Computed values

hydroxylated α-cristobalite SiO2(101) with 4.9 single silanols per nm², reaction O-WF5* + H2 → O-WHF4* + HF (co-reactant's ligand exchange; following O-H* + WF6 → O-WF5* + HF; the grafted W is bonded to one O of the surface), 1.63 nm² cell by HSE06-D3(BJ)//r²SCAN+rVV10 (remark: r2SCAN+rVV10 missed its lab check on barriers) -> activation barrier (from the adsorbed state) 1.72 eV, transition-state energy (relative to the separated reactants) 1.63 eV, reverse barrier (from the adsorbed products) 0.72 eV, overall barrier (largest rise from any state to a later one, desorption included) 1.72 eV